Calculated properties

Br1 F2 Rb1 in P63/mmc; HSE06; computed electronic band gap 4.62 eV
Al7 As6 P1 in R3m; PET-OMat-S (machine-learned potential); lowest optical phonon frequency at Γ (imaginary shown as negative) 41.33 cm-1; κ_l,avg (300 K) 47.65 W/(m K); lattice thermal conductivity κ_⊥ (normal to c) at room temperature 52.10 W/(m K); lattice thermal conductivity parallel to c (300 K) 38.74 W/(m K); average κ_L at room temperature (isotopically pure) 47.65 W/(m K)